Calculated properties

- GeSi (P-6m2), carriers: holes: PBEsol, with the gap widened to HSE06's high-frequency dielectric constant with the band gap corrected to the HSE06 value 13.3, static permittivity εs (HSE06-corrected band gap) 13.3
- Bi1 O3 Tm1 (R3̄, no. 148), carriers: electrons: PBEsol, with the gap widened to HSE06's (remark: 4f levels left out) high-frequency dielectric constant with the band gap corrected to the HSE06 value 4.7, static permittivity εs (HSE06-corrected band gap) 24.4